Task: estimate the PBE0-D4//rev-vdW-DF2 result for the sublimation 1/3 Na3(C7H18NSi)3(s) → NaC7H18NSi(g) (C7H18NSi has SMILES CC(C)(C)[N-][Si](C)(C)C) (molecular crystal, sp. gr. P-1, Z_prim = 2, one ordered configuration of the disordered crystal) (remark: the same calculation in rev-vdW-DF2 missed its lab check on differences between like compounds).
Answer: sublimation energy at 0 K without ZPE 153.3 kJ mol⁻¹ and ΔH_subl at 298 K (est., static energy less 2RT) 148.4 kJ mol⁻¹

Task: estimate the GGA-PBEsol result for the band of the antisymmetric Mo-O stretch of O bonded to C and three Mo (mixed with the skeletal bend at Mo bonded to 10 Mo and O; one mode per cell) at the reacting site before the step OMe* + H* → MeOH (earlier: MeOH dissociates at a bond to H) on bare Mo(110) surface (1.1 nm² supercell).
Answer: average length of the bonds undergoing the stretching vibration 2.198 angstrom

Q: What does r²SCAN give for a Ga atom (bonded to 5 O; to 6 O without the defect; 2.39 Å from the defect) at interstitial H (charge -1; as a hydroxyl; nearest metals Zn at 2.3 Å, Ga at 2.3 Å, Ga at 2.4 Å, Ga at 2.7 Å and Ga at 3.0 Å) in amorphous Ga-Zn oxide (Ga:Zn = 5:1) (remark: not checked against measurements; a learned potential made the glass; metals trap two of the electrons; includes a lasting rearrangement of the glass; without the cell's charged background, about 0.2 eV higher per unit of positive charge; with the core hole its sign may differ)?
A: The initial-state Ga 1s core-level shift (CLS) from the mean Ga binding energy in the defect-free film is 0.44 eV and the defect-induced initial-state shift in the Ga 1s binding energy of the same atom is 0.39 eV.

Task: estimate the BEEF-vdW on rescaled rev-vdW-DF2 geometries result for inward diffusion of B at the Ni/Si-terminated NiSi(010) surface (axes b < a < c, 1.7 B atoms/nm², from its most stable site on the surface to that up to 2.15 Å deep) (remark: not checked against measurements).
Answer: overall electronic energy barrier (w/o ZPVE) 1.18 eV

Task: estimate the r2SCAN+rVV10 result for initially clean monoclinic ZrO2(-111) with 10.5 HBr per nm² adsorbed (surface unit cell of 1.33 nm²) (remark: a rebuilt layer, which a real surface needn't reach; from a provisional projection).
Answer: initial-state average ICOHP of the back bonds to Zr left unbroken, for surface O that gains 1 added H neighbours -3.96 eV and ⟨ICOHP⟩ of intact O–Zr backbonds, after modification, surface O with 1 added H -2.92 eV

Task: estimate the r2SCAN+rVV10 result for a 4-atom indium nucleus on the surface of monolayer MoSe2 (putative global minimum, unreacted with the surface) (remark: this method missed its lab check).
Answer: binding energy per atom relative to isolated adatoms (positive = bound) 0.55 eV, E_detach (one atom to an isolated adatom) 1.23 eV, E_b/n relative to isolated gas-phase atoms (positive = bound) 1.76 eV and fragmentation energy into adsorbed clusters of 2 and 2 atoms 1.57 eV

Task: estimate the transition-state theory on r2SCAN+rVV10 result for the reaction Na-O + NH3 → Na-NH2 + H-O of one molecule with one Na-O bond in Na2Si2O5 with an amorphous structure (for cleavage of one typical Na–O bond of length 2.28 Å, Na center bound to 5 O, departing O bound to 1 Si and 3 Na, angles at O of 86°, 99° and 134° to the bond) (remark: not checked against measurements; a learned potential made the glass; other bonds change too; the search is unsure in glasses with a metal; includes a lasting rearrangement of the glass; no tunnelling or back reaction).
Answer: log10 of the number of reactions per bond per second at 400 °C when equilibrated with the gas at 1 bar -7.3 and log10 of the number of reactions per bond per second at 900 °C when equilibrated with the gas at 1 bar -1.6

Task: estimate the HSE result for a Si vacancy near the interface of SiO2 on Si0.5Ge0.5(001) strained to Si (4.9 Å into the Si0.5Ge0.5 from interface 1, at a site bonded to 2 Ge + 2 Si) (remark: one site in one model).
Answer: total spin magnetization in charge state +1 1 μB, minimum Si-Ge distance across the vacancy (q = +1) 2.91 angstrom and maximum on-site spin moment from Hirshfeld partitioning, on Si, charge state +1 0.47 μB

Task: estimate the HSE06 on r2SCAN+rVV10 geometries result for monoclinic (P21/c) HfO2 with Al on 6.25% of the cation sites and Mo on 3.12% of the cation sites (stress-free, one quasi-random Hf29Al2MoO64 cell) (remark: not checked against measurements).
Answer: highest occupied level relative to that of the polar Pca2_1 phase, aligned at the anions 0.07 eV and anion-aligned conduction band edge, with the polar Pca21 phase's conduction band edge as zero -0.09 eV

Q: What does DD-PBE0 on HSE06 geometries give for a nearest-neighbor Sn(Hf)–Sn(Hf) pair in monoclinic hafnium(IV) oxide (q = +1, S = 1/2, approximately C1 symmetry)?
A: The net unpaired spin on all hafnium atoms combined is -0.03 electrons, the net unpaired spin on all oxygen atoms combined is 1.04 electrons and the net unpaired spin on all tin atoms combined is -0.01 electrons.

Task: estimate the HISS + one-dimensional multiphonon theory with HSE06 coupling result for a nearest-neighbor Sc(Si)–C(i) pair in 4H-carborundum (Si(k) site, total magnetization 0 μ_B (q = -1) and 1 μ_B (q = -2)) (remark: such values missed their lab check badly, and real capture can be far faster).
Answer: electron trapping cross-section at 300 K, direct multiphonon mechanism, trap charge -1 before capture 2.7e-16 cm²

Task: estimate the r²SCAN result for an O atom (bonded to 3 Ga; 2.59 Å from the defect) at an O vacancy (charge +2; the missing O was bonded to 2 Ga and 1 Zn; nearest metals Ga at 1.7 Å, Ga at 2.3 Å, Zn at 2.5 Å, Ga at 3.4 Å and Zn at 3.7 Å) in amorphous In-Ga-Zn oxide (In:Ga:Zn = 2:3:1) (remark: not checked against measurements; a learned potential made the glass; includes a lasting rearrangement of the glass; without the cell's charged background, about 0.2 eV higher per unit of positive charge; with the core hole its sign may differ).
Answer: initial-state O 1s core-level shift (CLS) from the mean O binding energy in the defect-free film 0.22 eV and defect-induced initial-state shift in the O 1s binding energy of the same atom -0.07 eV

Q: What does r2SCAN with half a core hole give for an O atom (neighbours Ga at 2.10 Å (which has 5 O), In at 2.20 Å (5 O), In at 2.21 Å (5 O), In at 2.21 Å (6 O)) in amorphous InGaO_x (In/Ga = 3/1) (defect-free quenched configuration #8, spectral broadening 1 eV, measured ZnO peak used as the energy calibration standard) (remark: such values missed their lab check; a learned potential made the glass)?
A: The oxygen K-edge XAS onset (0.25 Mb cross-section threshold) is 531.93 eV, the center of mass of the O K-edge XAS spectrum between 528 and 548 eV is 538.40 eV, the E_peak (O K-edge XAS, peak 1 of 3) is 533.9 eV, the energy of the 2nd of 3 peaks in the O K-edge XANES is 536.4 eV and the energy of the 3rd of 3 absorption maxima at the oxygen K edge is 539.4 eV.

Q: What does r2SCAN+rVV10 give for the band of the scissor of NH2 bonded to Hf and Si (mixed with the scissor of NH2 bonded to Hf; scissor of NH2 bonded to Si; 2 modes per cell) at the reacting site before the step N-H* + N-Hf(NH2)3* → (N)2Hf(NH2)2* + NH3 (earlier: HfCl4 binds at N-H and loses Cl as HCl, then NH3 replaces the grafted group's Cl with NH2, releasing HCl (three times)) on β-phase Si3N4 (0001) surface with areal densities of 6.0 NH2/nm² and 6.0 NH/nm² (1.5 nm² supercell)?
A: The portion of the band attributable to the stated motion is 48 %.

Task: estimate the r2SCAN+rVV10 on rescaled r2SCAN geometries result for migration of the S interstitial in tetragonal moly disilicide (I4/mmm, tetragonal) (remark: not checked against measurements).
Answer: classical (001) in-plane migration barrier (no ZPE) 1.11 eV and activation energy for migration in the (001) plane including r2SCAN zero-point energy 1.10 eV

Task: estimate the HSE result for O vacancy near the amorphous ZrO2/amorphous SiO2 interface (5.7 Å from interface 2 in a-ZrO2, coordinated by 3 Zr) (remark: one site in one model; a lower structure may be missing; this method missed its lab check).
Answer: Hubbard U of the defect level, U_eff, with q = +1 as the middle charge state 0.12 eV

Task: estimate the r²SCAN result for a Ca(Ge) center in rutile germanium(IV) oxide (P4_2/mnm, tetragonal).
Answer: unpaired electron count at charge -1 1 and unpaired electron count at charge -2 0.0

Q: What does r²SCAN give for orthorhombic antipolar Hf0.5Zr0.5O2 (space group No. 61, Pbca) containing scandium on 12.5% of its cation sites and charge-balancing oxygen vacancies on 3.12% of its O sites (coherent with the (111) plane of the polar phase at +2% biaxial strain, in its own most stable orientation, one SQS supercell (Hf14Zr14Sc4O62)) (remark: not checked against measurements)?
A: The minimum pseudocubic lattice parameter is 5.081 angstrom, the intermediate pseudocubic lattice constant is 5.136 angstrom and the maximum pseudocubic lattice parameter is 5.259 angstrom.

Q: What does HISS give for interstitial hydrogen near the SiO2/Ge(001) heterointerface (4.2 Å into Ge, measured from interface 2, 2 Ge bonds (q = +1), 1 Ge bonds (q = -1)) (remark: one site in one model; shallow levels aren't counted; its depth differs with its charge)?
A: The stable charge state q for E_F = E_V (Ge) is 1 e and the stable charge state with the Fermi level at the conduction band minimum of Ge is -1 e.

Task: estimate the PBEsol on HSE06 geometries result for interstitial H (charge -1; 0.5 Å into the amorphous SiO2 from the interface; nearest its centre are H at 0.0 Å, Hf at 1.8 Å and O at 2.6 Å) in a stack of amorphous SiO2 capped with amorphous Hf0.5Zr0.5O2 (remark: atoms' shifts narrowly missed their lab check; one small model of the interface; includes a wider rearrangement of the stack).
Answer: defect-induced initial-state O 1s binding-energy shift for one atom 2.9 Å from the defect center (3rd highest value among 3 site types at that distance) -0.23 eV, change in O 1s binding energy on introducing the defect (initial-state model, single-atom value, 2nd highest among 3 kinds of site 2.9 Å from the defect centre) -0.13 eV, defect-induced O 1s BE shift without final-state effects (one atom 2.9 Å from the defect center, maximum signed value of the 3 site types there) 0.61 eV, initial-state shift in the 2p binding energy of one silicon atom caused by the defect centered 3.1 Å away -0.31 eV, initial-state ΔBE(O 1s) due to the defect (avg. of 2 atoms, 3.2 Å from defect center) -0.19 eV and initial-state shift in the 2p binding energy of one silicon atom caused by the defect centered 3.3 Å away 0.35 eV

Task: estimate the r²SCAN result for an O atom (bonded to 1 Ga and 3 Zn; 3.03 Å from the defect) at an O vacancy holding two H (charge +2; as one H on metal and a hydroxyl; the missing O was bonded to 2 Ga and 1 Zn; nearest metals Ga at 1.9 Å, Ga at 1.9 Å, Ga at 3.5 Å, Zn at 3.8 Å and Ga at 3.8 Å) in amorphous Ga-Zn oxide (Ga:Zn = 1:1) (remark: not checked against measurements; a learned potential made the glass; includes a lasting rearrangement of the glass; without the cell's charged background, about 0.2 eV higher per unit of positive charge; with the core hole its sign may differ).
Answer: initial-state O 1s core-level shift (CLS) from the mean O binding energy in the defect-free film 0.73 eV and defect-induced initial-state shift in the O 1s binding energy of the same atom 0.18 eV

Task: estimate the ωB97M-V//ωB97X-D3(BJ) result for gaseous Sb(SiMe3)Cl (name: chloro(trimethylsilyl)antimony) (remark: not checked against measurements).
Answer: adiabatic electron affinity EA_ad 1.78 eV

Task: estimate the LC-ωPBE-D3(BJ)/SMD//B3LYP-D4 result for the aqueous cleavage of the Si-O bond of Si(CH=CH2)(CH3)2-OSiH3 (a cluster model of a silylated oxide or low-k film) by HF (3 further explicit waters, etchant at 1 mol/L, associative path) (remark: this method missed its lab check; in ωB97M-V/SMD it lies below a neighboring minimum, so is no barrier from that side).
Answer: free energy of the second transition state (Si–O bond breaking and 2 hydrogen transfers) with respect to the isolated reactants at 25 °C 96.4 kJ mol⁻¹

Q: What does r²SCAN give for an In atom (bonded to 5 O at 2.08 to 2.29 Å) in amorphous InZnO_x (In/Zn = 2/1) (no defects, quench #4) (remark: such values missed their lab check, which had only other elements; a learned potential made the glass)?
A: The ¹¹⁵In NMR quadrupolar coupling parameter C_Q is -278 MHz and the EFG tensor asymmetry is 0.62.